{"formula": "monoclinic In₃BN₂As₂", "sg": "Cm, monoclinic", "xc": "r²SCAN", "mean radius of the first coordination shell around the indium site [Å]": 2.223}
{"formula": "monoclinic In₄N₃P", "sg": "Cm, monoclinic", "xc": "r²SCAN", "mean radius of the first coordination shell around the indium site [Å]": 2.216}
{"formula": "monoclinic InLaSe₂", "sg": "P2₁/m, monoclinic", "xc": "r²SCAN", "mean radius of the first coordination shell around the indium site [Å]": 2.661}